Computed values

compound	system	functional	remark	result
(0001)-oriented β-Si₃N₄ with surface concentrations of 6.0 × 10¹⁴ NH₂/cm² and 6.0 × 10¹⁴ NH/cm²	N atom (in C2H10HfN3; bonded to 2 C and Hf; accepting an H bond from N) of the adsorbed product of the step N-Hf(NH2)(NMe2)2* + NH3 → N-Hf(NH2)2(NMe2)* + HNMe2 (earlier: Hf(NMe2)4 binds at N-H and loses NMe2 as HNMe2, then NH3 replaces the grafted group's NMe2 with NH2, releasing HNMe2), coverage 0.67 per nm²	PBEsol ΔSCF on r2SCAN+rVV10 geometries	its lab check passed, but had no case like this; the product may have lower forms	binding energy Eb of the nitrogen 1s level with respect to the vacuum level of the surface without adsorbates (calibrated to one measured line) 401.43 eV; binding energy offset of the nitrogen 1s photoemission peak from the substrate's own peak 0.88 eV
amorphous SiO₂ with a surface OH density of 4.1 nm⁻²	N atom (in C4H12N, which has no bond to the surface; bonded to 3 H and C; donating 2 H bonds to O) of reacted tBuNH2 (turned into C4H12N (with H from the slab, with no bond to the surface)), coverage 0.69 per nm²	r2SCAN ΔSCF on r2SCAN+rVV10 geometries	its lab check passed, but had no case like this; one small patch, and a learned potential made the glass; the surface is metastable, as it has a lower form; other products may be lower	binding energy Eb of the nitrogen 1s level with respect to the vacuum level of the surface without adsorbates (calibrated to one measured line) 407.25 eV